polar orthorhombic (Pca21) ZrO2 with Be on 3.12% of the cation sites and compensating vacancies on 1.56% of the O sites, stress-free, one quasi-random Zr31BeO63 cell, uniform polarization reversal with the polar and spacer layers swapping roles by r²SCAN+rVV10 (remark: not checked against measurements) => transition-state energy for polarization switching, relative to the initial polar state 25.4 meV per formula unit, energy difference between the reversed and initial states at fixed dopant positions -5.1 meV per formula unit, P$_{sp}$ (half the switching charge along c) 46.7 μC/cm2
polar orthorhombic HfO$_2$ (S.G. 29, Pca21), 3.12% O site vacancies, uncompensated, tetragonal-phase-mediated homogeneous ferroelectric switching, Hf$_{32}$O$_{62}$ supercell, zero external stress by PBEsol (remark: not checked against measurements) => transition-state energy for polarization switching, relative to the initial polar state 76.1 meV per formula unit, energy difference between the reversed and initial states at fixed dopant positions 0.0 meV per formula unit, P$_{sp}$ (half the switching charge along c) 55.8 μC/cm2
ZrO$_2$ (Pca2₁) doped with Ce at 6.25% of the cation sublattice, ε = -1% (biaxial), (001) film, Zr$_{30}$Ce$_2$O$_{64}$ SQS supercell, uniform P reversal along the tetragonal-mediated path by PBEsol (remark: not checked against measurements) => transition-state energy for polarization switching, relative to the initial polar state 31.7 meV per formula unit, energy difference between the reversed and initial states at fixed dopant positions 2.5 meV per formula unit, P$_{sp}$ (half the switching charge along c) 54.4 μC/cm2
Hf$_{0.5}$Zr$_{0.5}$O$_2$ (Pca2₁) doped with Si at 6.25% of the cation sublattice, ε = -3% (biaxial), (001) film, Hf$_{15}$Zr$_{15}$Si$_2$O$_{64}$ SQS supercell, uniform P reversal, spacer and polar layers trading places by r2SCAN (remark: not checked against measurements) => transition-state energy for polarization switching, relative to the initial polar state 68.9 meV per formula unit, energy difference between the reversed and initial states at fixed dopant positions 3.0 meV per formula unit, P$_{sp}$ (half the switching charge along c) 54.9 μC/cm2
wurtzite ZnO doped with 50% Ca on the cation sites, 0 GPa, one Zn$_{24}$Ca$_{24}$O$_{48}$ quasirandom supercell, lowest of the unconstrained ferroelectric switching paths found, 48 formula units by r²SCAN+rVV10 (remark: not checked against measurements) => transition-state energy for polarization switching, relative to the initial polar state 11.5 meV per formula unit
polar orthorhombic (Pca21) HfO2 with In on 6.25% of the cation sites and Ta on 6.25% of the cation sites, stress-free, one quasi-random Hf28In2Ta2O64 cell, uniform polarization reversal with oxygen crossing the cation planes, through Pbcm by HSE06 on r²SCAN+rVV10 geometries (remark: not checked against measurements) => transition-state energy for polarization switching, relative to the initial polar state 191.2 meV per formula unit
orthorhombic Pca2₁ Hf$_{0.5}$Zr$_{0.5}$O$_2$, (001) thin film, in-plane biaxial strain +2%, one Hf$_{16}$Zr$_{16}$O$_{64}$ quasirandom supercell, homogeneous ferroelectric switching along the Pbcm path in which O²⁻ penetrates the cation planes by r2SCAN (remark: not checked against measurements) => transition-state energy for polarization switching, relative to the initial polar state 173.6 meV per formula unit, P$_{sp}$ (half the switching charge along c) 72.5 μC/cm2
Sb-substituted polar orthorhombic Hf$_{0.5}$Zr$_{0.5}$O$_2$ with Sb on 18.8% of cation sites and 4.69% of the O sites vacant to compensate it, 0 GPa, one Hf$_{13}$Zr$_{13}$Sb$_6$O$_{61}$ quasirandom supercell, lowest of the unconstrained ferroelectric switching paths found, 32 formula units by HSE06 on r²SCAN+rVV10 geometries (remark: not checked against measurements) => transition-state energy for polarization switching, relative to the initial polar state 87.7 meV per formula unit
ZrO$_2$ (Pca2₁) doped with Ge at 6.25% of the cation sublattice, ε = 0% (biaxial), (111) film, Zr$_{30}$Ge$_2$O$_{64}$ SQS supercell, uniform P reversal, spacer and polar layers trading places by HSE06 on r²SCAN+rVV10 geometries (remark: not checked against measurements) => transition-state energy for polarization switching, relative to the initial polar state 16.4 meV per formula unit
polar orthorhombic (Pca21) Hf0.5Zr0.5O2 with Mg on 6.25% of the cation sites and compensating vacancies on 3.12% of the O sites, stress-free, one quasi-random Hf15Zr15Mg2O62 cell, uniform polarization reversal with oxygen crossing the cation planes, through Pbcm by r2SCAN (remark: not checked against measurements) => transition-state energy for polarization switching, relative to the initial polar state 166.5 meV per formula unit, energy difference between the reversed and initial states at fixed dopant positions 18.8 meV per formula unit, P$_{sp}$ (half the switching charge along c) 70.0 μC/cm2
polar orthorhombic (Pca21) ZrO2 with Ti on 6.25% of the cation sites, (001) film at +1% biaxial strain, one quasi-random Zr30Ti2O64 cell, uniform polarization reversal with oxygen crossing the cation planes, through Pbcm by r²SCAN+rVV10 (remark: not checked against measurements) => transition-state energy for polarization switching, relative to the initial polar state 129.0 meV per formula unit, energy difference between the reversed and initial states at fixed dopant positions 0.2 meV per formula unit, P$_{sp}$ (half the switching charge along c) 71.7 μC/cm2
wurtzite Al$_{0.75}$Sc$_{0.25}$N doped with 16.7% Y on the cation sites, (0001) film, ε$_{xx}$ = ε$_{yy}$ = +3%, single SQS cell (Al$_{28}$Sc$_{12}$Y$_8$N$_{48}$), lowest unconstrained switching pathway found, 48 f.u. switched by HSE06 on r²SCAN+rVV10 geometries (remark: not checked against measurements) => transition-state energy for polarization switching, relative to the initial polar state 30.4 meV per formula unit